BaTe2(112)/InSe(0001) [P63/mmc] interface
functional: r²SCAN+rVV10
interfacial work of separation: 0.313 J m-2
minimum distance across the interface d_min: 3.19 Å
interface dipole potential step ΔV: -0.332 eV

Im-3m Ta(110) on I4/mmm Tb2O2Te(101)
functional: r²SCAN+rVV10
remark: this method failed a lab check: work of separation
interfacial work of separation: 1.35 J m-2

Pnma TlF3(101) on Fm-3m SrO(100)
functional: r²SCAN+rVV10
interfacial work of separation: 1.36 J m-2
minimum distance across the interface d_min: 2.15 Å
interface dipole potential step ΔV: 2.98 eV

I222 Ag2BaSnSe4(001) on R-3m B6O(01-12)
functional: r²SCAN+rVV10
interfacial work of separation: 1.76 J m-2
minimum distance across the interface d_min: 2.10 Å
interface dipole potential step ΔV: -0.323 eV

Pt(110)/YbIn(100) interface, fit 4
functional: r²SCAN+rVV10
interfacial work of separation: 4.33 J m-2
minimum distance across the interface d_min: 2.59 Å
contact potential Vc: 2.57 eV

TiO2(110) [P42/mnm]/MoSe2(0001) interface
functional: r²SCAN+rVV10
interfacial work of separation: 0.315 J m-2
minimum distance across the interface d_min: 3.10 Å
interface dipole potential step ΔV: 0.264 eV

KDyS2(0001)/CaZn2As2(0001) interface
functional: r²SCAN+rVV10
interfacial work of separation: 0.336 J m-2
minimum distance across the interface d_min: 3.33 Å
interface dipole potential step ΔV: -1.71 eV

AlInP2(100) [zincblende (110)]/SrV2O6(001) interface
functional: r²SCAN+rVV10
interfacial work of separation: 0.974 J m-2
minimum distance across the interface d_min: 1.76 Å
interface dipole potential step ΔV: 0.596 eV